r2SCAN gives a (010)-oriented surface of NiPtSi2 (Pmc2_1) (5.9 Å thick) a WF of 4.77 eV. WC predicts that a (010)-oriented surface of PdFe3 (Cmmm) (4.2 Å thick) has a WF of 4.68 eV. LDA gives a neutral Bi-on-S antisite (Bi_{S}) (next to 3 Bi, 2 In and 1 Sb) in a sheet of InBi2SbS2Te4 (20 atoms per supercell) (remark: doubtful) a WF of 5.03 eV. PBE predicts that a (100)-oriented surface of Ir2TaZrSi2 (Pmn2_1) (3.9 Å thick) has a WF of 4.11 eV.